- AlPS<sub>2</sub>Se<sub>2</sub> (#1): PBEsol heat of formation -0.5 eV per atom
- ordered Cd<sub>0.75</sub>Zn<sub>0.25</sub>Se<sub>0.5</sub>Te<sub>0.5</sub> (#38): r2SCAN heat of formation -0.6 eV per atom
- Cu<sub>3</sub>AgBr<sub>4</sub> (#215): PBEsol heat of formation -0.3 eV per atom
- rock-salt indium monotelluride: PBEsol (remark: without LO-TO splitting) highest Γ-point phonon frequency 90 cm-1
- YTi<sub>2</sub>N<sub>3</sub> (#164): PBEsol in-plane ρ<sub>0</sub> × λ (⊥ c) 9.909 10⁻¹⁶ Ω m², (ρλ)_c 14.32 10⁻¹⁶ Ω m², VRH Poisson's ratio 0.228, polycrystalline longitudinal sound velocity 8.891 km s⁻¹, isotropic aggregate V<sub>S</sub> 5.278 km s⁻¹, Debye temperature Θ<sub>D</sub> from the average sound velocity 790.0 K
- MgZrPd2 (Fm-3m): HSE06 heat of formation -0.8 eV per atom
- ordered In<sub>0.75</sub>Ga<sub>0.25</sub>As<sub>0.5</sub>P<sub>0.5</sub> (#25): rev-vdW-DF2 enthalpy of mixing ΔH<sub>mix</sub> from the Pmm2 end members In<sub>3</sub>GaP<sub>4</sub> and In<sub>3</sub>GaAs<sub>4</sub> 6.266 meV per atom
- ordered CdS<sub>0.2</sub>Se<sub>0.6</sub>Te<sub>0.2</sub> (#160): r2SCAN+rVV10 heat of formation -0.7 eV per atom
- LiYAuGa (#216): WC (remark: doubtful) avg. Fermi velocity v<sub>F</sub> 6.337 10⁵ m/s
- CaOsPtSi<sub>2</sub> (#119): optB86b-vdW volume 17 Å^3/atom
- Sr3V2O8 (R-3m), -1.5% biaxial strain in the (10-10) plane: r2SCAN strain-induced change in total energy 3.746 meV per atom, mean in-plane stress (negative in compression) -2.914 GPa
- Sc<sub>5</sub>InN<sub>6</sub> (#47): vdW-DF3-opt1 volume 11 Å^3/atom